Simulation summary

compound	system	functional	remark	nearest-neighbour distance from the molecule's Mo to inhibitor H [angstrom]	height of the precursor's Mo relative to the undisturbed layer's topmost non-H atom [angstrom]	adsorbate net charge from Bader analysis [e]
hydroxylated (-111) surface of monoclinic ZrO2, with 4.5 bridging OH groups per nm²	MoO2Cl2 adsorbed on a full inhibitor layer of butylphosphonic acid (bound by BuPO3H2 + OH* → PC4H10O3* + H2O; 4.5 per nm²), slab cell with a surface area of 1.33 nm²	r²SCAN+rVV10	the reference layer relaxed to a lower form	2.99	0.2	-0.01
TiN (100), bare	Mo(C6H6)2 adsorbed on a full inhibitor layer of acetic acid (bound by AcOH → C2H3O2* + ½ H2; 5.6 per nm²), slab cell with a surface area of 1.78 nm²	r²SCAN+rVV10	-	3.24	2.9	0.06
OH-terminated amorphous Al2O3 (7.2 OH nm⁻²)	dicarbonyl(methylcyclopentadienyl)(nitrosyl)molybdenum adsorbed on a full inhibitor layer of aniline (bound by aniline + OH* → C6H6N* + H2O; 4.5 per nm²), slab cell with a surface area of 1.11 nm²	r²SCAN+rVV10	one patch of a glass that a learned potential made; the slab has a lower form	3.15	3.1	-0.01
bare W(110) slab	MoO2Cl2 adsorbed on a full inhibitor layer of butanethiol (bound by BuSH → C4H9* + S* + ½ H2; 2.7 per nm²), slab cell with a surface area of 1.48 nm²	r²SCAN+rVV10	the adsorbed precursor is ionized, so this holds only at about one per cell	3.09	0.4	-0.54